With HSE, we obtain for the S_O defect in monoclinic hafnium oxide (charge +1, spin 1/2, on the O site with 3 Hf at a mean 2.08 Å, about C1 symmetry, nucleus: Hf with 6 O at 2.05 to 2.25 Å and 1 S at 2.43 Å, 2.43 Å from the atom with the most spin) (remark: this charge is never the stable one; the isotropic part lacks core polarization) a Hf-177 isotropic HFCC of 7.80 MHz and a ¹⁷⁷Hf anisotropic hyperfine parameter b (A∥ = a + 2b) of 3.09 MHz.

Calculations on the N_i defect in ordered Hf0.5Zr0.5O2 [No. 7] (polar orthorhombic phase, Hf and Zr in alternate (001) planes, charge +2, spin 1/2, about C1 symmetry, nucleus: Hf with 7 O at 2.07 to 2.30 Å, 3.09 Å from the atom with the most spin) with PBEsol on HSE06 geometries (remark: the isotropic part lacks core polarization) yield a Hf-177 isotropic HFCC of 26.1 MHz and a ¹⁷⁷Hf anisotropic hyperfine parameter b (A∥ = a + 2b) of 3.81 MHz.

With r²SCAN on HSE06 geometries, we obtain for a v_O-v_O pair in hafnium silicate [No. 141] (charge +1, spin 1/2, about C2v symmetry, nucleus: Hf with 7 O at 2.03 to 2.25 Å, 3.67 Å from the atom with the most spin, mean of 2 alike) (remark: hardly checked against measurements for such a metal; the orbital term is left out, and may be large; the isotropic part lacks core polarization) a Hf-177 isotropic HFCC of 37.4 MHz and a ¹⁷⁷Hf anisotropic hyperfine parameter b (A∥ = a + 2b) of 4.98 MHz.